Computed values

HgAuTe2 (R-3m), type: chalcopyrite
functional: r2SCAN
relative energy of the chalcopyrite phase: -27 meV per atom

HgCdO2 (R-3m)
functional: r2SCAN+rVV10
relative energy of the chalcopyrite phase: 165 meV per atom